Simulation summary

Crystal, System, Functional, Remark, "Al 2p3/2 core-level binding energy (CLBE, from the surface's pre-adsorption vacuum level, aligned to one measured peak) [eV]"
amorphous Al2O3 with 7.2 OH per nm², "surface Al atom (bonded to 5 O, and to N of the adsorbate; 1.8 Å below the adsorbate-free surface's top heavy atom) beside intact adsorbed HNEt2, coverage 0.90 per nm²", PBEsol ΔSCF on r2SCAN+rVV10 geometries, "one small patch, and a learned potential made the glass; the surface is metastable, as it has a lower form; its calibration, in a metal, may not carry over", 79.49